Computed values

[LDA] Mg3Ga in Pm-3m, cubic: density of states within about 0.2 eV of the Fermi level = 0.383 states/eV per atom, mean Fermi velocity = 10.64 10⁵ m/s
[PBEsol] (10-10) BaRh2In surface in R-3m, rhombohedral, 6.7 Å film: density of states within about 0.2 eV of the Fermi level = 0.948 states/eV per atom
[HSE06] PtPdZn4, (100) slab, about 8 Å thick (on the ordered crystal's own axes), with Cd for the outermost Zn: density of states within about 0.2 eV of the Fermi level = 0.273 states/eV per atom
[r²SCAN+SOC] La2PTe in R3m, rhombohedral: density of states within about 0.2 eV of the Fermi level = 0.623 states/eV per atom, mean Fermi velocity = 3.170 10⁵ m/s
[LDA] Co2Ge3 in C2/c, monoclinic: density of states within about 0.2 eV of the Fermi level = 0.484 states/eV per atom
[PBEsol] YNi2Ga, (11-20) slab, about 12 Å thick (on the ordered crystal's own axes): density of states within about 0.2 eV of the Fermi level = 0.705 states/eV per atom
[PBEsol] ScHfAu4 in P4/mmm, tetragonal: density of states within about 0.2 eV of the Fermi level = 0.279 states/eV per atom, shear modulus (Hill average) = 62.22 GPa, Young's modulus (Hill average) = 165.1 GPa, elastic constant C11 = 194.3 GPa, elastic constant C12 = 153.8 GPa, elastic constant C13 = 109.9 GPa
[r2SCAN] (0001) Rh2NiAl4 surface in R-3m, rhombohedral, 20.0 Å film: density of states within about 0.2 eV of the Fermi level = 0.313 states/eV per atom